Calculated properties

LAK on r²SCAN geometries gives an O atom (bonded to 1 In, 1 Ga and 1 Zn; 2.79 Å from the defect) at an O vacancy holding one H (charge -1; as H on metal; the missing O was bonded to 4 In; nearest metals In at 1.9 Å, In at 2.0 Å, In at 2.5 Å, In at 2.7 Å and Ga at 3.6 Å) in a-InGaZnO<sub>4</sub> at a low density of 5.53 g/cm³ (remark: such values missed their lab check; a learned potential made the glass; metals trap two of the electrons, and in HSE06 such forms are almost never as stable as charge +1; includes a lasting rearrangement of the glass) a quadrupole coupling C_Q of ¹⁷O of 4.57 MHz.